Computed values

1. AlN, Si(Al)–Va(N) center, charge +1, spin 1/2, about Cs symmetry, nucleus: N with 1 Si at 1.79 Å and 3 Al at 1.92 to 1.95 Å, 1.79 Å from the atom with the most spin, mean of 2 alike: HSE principal ¹⁴N hyperfine value (smallest in size) 11.7 MHz, principal ¹⁴N hyperfine value (middle in size) 11.9 MHz, principal ¹⁴N hyperfine value (largest in size) 18.1 MHz, core-polarization part of the isotropic ¹⁴N hyperfine coupling -1.74 MHz
2. GaN, Rh(Ga), charge +1, spin 1/2, about C1 symmetry, nucleus: N with 3 Ga at 1.94 to 1.98 Å and 1 Rh at 2.00 Å, 2.0 Å from the atom with the most spin: HSE principal ¹⁴N hyperfine value (smallest in size) 13.9 MHz, principal ¹⁴N hyperfine value (middle in size) 15.3 MHz, principal ¹⁴N hyperfine value (largest in size) 41.4 MHz, core-polarization part of the isotropic ¹⁴N hyperfine coupling -8.08 MHz